formula; space group; system; functional; remark; result; experiment
chalcopyrite BeSiAs2; I-42d, tetragonal; -; r2SCAN+rVV10; -; "density 4.13 g/cm³; energy above competing phases -118 meV/atom; cohesive energy 4.00 eV/atom"; -
In1 O1; I4/mmm, tetragonal; -; r2SCAN+rVV10; -; energy of formation -1.6 eV per atom; -
Y3VO6; Ibca; -; r2SCAN; the magnetic order is undecided; "largest atomic moment 1.58 μB; magnetisation 0.17 T; lead of parallel spins over the best other order 0.0 meV per magnetic atom"; -
Al1 Ta3; Cmcm, orthorhombic; -; r2SCAN; -; "root-mean-square Fermi velocity 3.81 10⁵ m/s; plasma frequency along a 2.81 eV; plasma frequency along b 2.61 eV; plasma frequency along c 3.22 eV"; -
Al6 Ge5; R-3c, rhombohedral; -; a fit to the RPA's screening (on r2SCAN's bands); -; inverse range of the screening 1.20 Å⁻¹; -
O5 Sc2 Ti1; Cmcm, orthorhombic; -; HSE06; -; lattice thermal conductivity in its best direction at 300 K by the Boltzmann equation in HSE06 9.43 W/(m K); -
Br1 H1 S1 Sr1; P63mc, hexagonal; -; at 0 K, r2SCAN+rVV10; -; "largest clamped Pockels coefficient r 1.94 pm/V; largest clamped n³r 10.2 pm/V; clamped n³r over the permittivity along the field in the best direction 1.39 pm/V"; -
Cd1 Ge1 O3; C2/c, monoclinic; -; Slack's formula on r2SCAN's elastic constants; -; lattice thermal conductivity at 300 K by Slack's formula 1.9 W/(m K); -
Hf1 Ir1 Si1; Pnma, orthorhombic; -; the Boltzmann equation for a metal (r2SCAN, scaled by Ziman's formula, with PBEsol's spin-orbit correction); -; phonon-limited resistivity at 77 K by Ziman's formula in r2SCAN, with any correction for spin-orbit coupling 25.21 μΩ cm; -
Ni1 O6 V2; C2/c, monoclinic; -; r2SCAN+U; -; "density 3.61 g/cm³; energy above competing phases 1 meV/atom"; -
Al; Fm-3m; (110) surface; r2SCAN; -; surface energy 1.1 J/m²; Al (Fm-3m): mean surface energy 0.98 J/m² (solid-vapor surface)
orthorhombic LiInS2; -; -; DD-RSH-CAM with spin-orbit coupling; -; calculated excess of the least direct gap over the band gap by DD-RSH-CAM 0.00 eV; -
Au1 Li1 O2; I4122, tetragonal; -; r2SCAN; -; "density 8.33 g/cm³; energy above competing phases 16 meV/atom; cohesive energy 3.65 eV/atom"; -
Ca1 In1 Pd1; Pnma, orthorhombic; -; r2SCAN+rVV10, from the optical spectrum; -; plasma energy of the free electrons 4.38 eV; -
Ag2 Cd1 Se2 Sn1 Te2; Fmm2, orthorhombic; -; Boltzmann equation in r2SCAN+rVV10; -; "share of the lattice thermal conductivity that is tunnelling between modes at 300 K by the Boltzmann equation in r2SCAN 18.93 %; mean width of the phonons, as a share of their frequency, in r2SCAN with dispersion forces at 300 K 8.0 %"; -
Pb1 Sc2 Te4; I41/amd, tetragonal; -; HSE06; -; calculated least direct gap 1.52 eV; -
ilmenite-type ZnGeO3; R-3, rhombohedral; temperature: 300; Boltzmann equation in PBEsol; -; "mean lattice thermal conductivity at 300 K by the Boltzmann equation in PBEsol 8.41 W/(m K); lattice thermal conductivity in its worst direction at 300 K by the Boltzmann equation in PBEsol 6.22 W/(m K); ratio of the best direction's lattice thermal conductivity to the worst's at 300 K by the Boltzmann equation in PBEsol 1.53; mean width of the phonons, as a share of their frequency, at 300 K by the Boltzmann equation in PBEsol 1.96 %; share of the lattice thermal conductivity that is tunnelling between modes at 300 K by the Boltzmann equation in PBEsol 4.35 %"; -
Cs2Mg3SnP4; Ibam; -; r2SCAN; -; calculated band gap 1.8 eV; -
Bi12 Hf1 O20; I23, cubic; -; r2SCANh; -; static permittivity 51; -
As1 S2 Sb2; C2/m, monoclinic; -; r2SCAN+rVV10; -; "density 5.18 g/cm³; energy above competing phases -9 meV/atom; cohesive energy 3.19 eV/atom"; density 5.21 g/cm³ (paakkonenite)
Mg2 P1 Pd6(001) surface; Immm, orthorhombic; -; r2SCAN; -; surface energy 1.4 J/m²; -
Zr8O3N4; R-3m; -; r2SCAN; -; volume 13 Å³ per atom; -
Ge2 Ir2 U1; P4/nmm, tetragonal; -; r2SCAN; -; volume 18 Å³ per atom; -
chalcopyrite CuInTe2; -; temperature: 300, mass of: In, mass: 27.0; Boltzmann equation in r2SCAN+rVV10, with In's mass set to 27; -; "share of the lattice thermal conductivity that is tunnelling between modes at 300 K by the Boltzmann equation in r2SCAN, with one element's mass changed 1.21 %; share of the heat-carrying phonons' scattering that is by four-phonon collisions at 300 K by the Boltzmann equation in r2SCAN, with one element's mass changed 19.3 %; free path beyond which half of the heat is carried at 300 K by the Boltzmann equation in r2SCAN, with one element's mass changed 174.2 nm; lattice thermal conductivity along a at 300 K by the Boltzmann equation in r2SCAN, with one element's mass changed 9.15 W/(m K); lattice thermal conductivity along b at 300 K by the Boltzmann equation in r2SCAN, with one element's mass changed 9.15 W/(m K); lattice thermal conductivity along c at 300 K by the Boltzmann equation in r2SCAN, with one element's mass changed 8.67 W/(m K)"; -